Simulation summary

Task: estimate the r²SCAN ΔSCF on r²SCAN+rVV10 geometries result for a Cl atom (bonded to B; accepting an H bond from O; one of 2 alike) of intact adsorbed BCl3 on (101) surface of α-cristobalite SiO2 with a single-silanol density of 4.9 nm⁻² (surface coverage 0.61 nm⁻²) (remark: its lab check passed, but had no case like this).
Answer: E_B(Cl 2p3/2) (adsorbate-free surface E_vac = 0, calibrated to one experimental line) 205.01 eV